DFT results

Calculations on Cl on C's site in 4H-SiC in P63mc (4H polytype, hexagonal (h) C site, neutral, 1 unpaired electron, 1e20 defects/cm³, averaged over directions) with r²SCAN + T-matrix and Boltzmann transport (remark: this method missed its lab check; leaves out scattering by the defect's spin or reorientation) yield a k<sub>L</sub> (T = 200 K) of 400 W/(m·K), a k<sub>L</sub> (T = 400 K) of 153 W/(m·K) and a k<sub>L</sub> (T = 600 K) of 101 W/(m·K).